Calculated properties

According to DFT (LDA), monoclinic ordered Ge$_{0.9}$Si$_{0.1}$ (space group Cm) has a lattice constant a of 6.870 Å, a lattice constant b of 3.966 Å and a lattice constant c of 16.33 Å.